Compound & Space group & System & Method & Computed E_g [eV] & lab value \\
\hline
SrBi2O6 & P-31m & - & mTASK & 2.57 & optical gap 2.0 eV (diffuse reflectance) \\
Cu2Al3 & P-3m1 & - & HSE12s & 0.00 & - \\
SrB2Se4 & Cccm & cell parameters taken from SrB2S4 & hybrid DFT (HSE06) & 2.23 & - \\
TiRh2Ga & I4/mmm & - & hybrid DFT (HSE06) & 0.00 & - \\
AgIn2AsS2 & I-4m2 & - & evGW0@r²SCAN & 0.62 & - \\
SbGaSe2Te & Cm & - & HSE12 & 0.51 & - \\
MnFe2Ni & P4/mmm & at 2.5 GPa & hybrid DFT (HSE06) & 0.00 & - \\
Rb3Br2Cl & Cmcm & - & hybrid DFT (HSE06) & 5.54 & - \\
2H-aluminum nitride & - & -1.2% (10-10) biaxial strain & hybrid DFT (HSE06) & 5.73 & unstrained AlN (wurtzite, P63mc): band gap 6.2 eV (300 K, direct) \\
Al4P2AsSb & Pmm2 & at 0.5 GPa & PBE0-1/3 & 2.21 & - \\
Li2CdGeBr6 & R3 & - & DFT (r2SCAN) & 2.86 & - \\
Sr2CdO3 & I4/mmm & at 4 GPa & B3PW91 & 3.31 & - \\